TM run on AgAl8 in #139, (100) surface plane, 12.8 Å thin film finished: computed band gap = 0.00 eV
PET-MAD-S 1.6 (machine-learned potential) run on RhPd2Cu5 in #139, (100) surface plane, 9.5 Å thin film finished: surface energy = 1.80 J/m2
DFT-r2SCAN run on SrRh6Sn3As in #187, neutral missing Rh atom (v_Rh) (11-fold site), simulation box of 33 atoms finished: mean outward shift of the defect site's first shell of neighbours = -0.027 Å, largest shift of a host atom = 0.068 Å
DFT-r2SCAN run on SrMg6Au4 in P-6m2, neutral Mg vacancy (11-fold site), 33-atom cell finished: mean outward shift of the defect site's first shell of neighbours = -0.020 Å, largest shift of a host atom = 0.102 Å
MACE-MPA-0 (machine-learned potential) run on CdHg2SeTe2 in Imm2 finished: shear modulus (Hill average) = 13.35 GPa, Young's modulus (Hill average) = 35.57 GPa, Poisson's ratio (Hill average) = 0.333, longitudinal speed of sound in a polycrystal = 2.811 km/s, transverse speed of sound in a polycrystal = 1.408 km/s, elastic Debye temperature = 143.9 K
DFT-HSE06 run on TiTa6W5 in #71, (001) surface plane, 6.8 Å thin film finished: computed band gap = 0.00 eV
SevenNet-l3i5 (machine-learned potential) run on AgCd2GaO4 in #121 finished: bulk modulus = 97 GPa
HISS run on Ti2C, (100) film, about 10 Å thick, with Ta for the outermost Ti finished: work function = 3.57 eV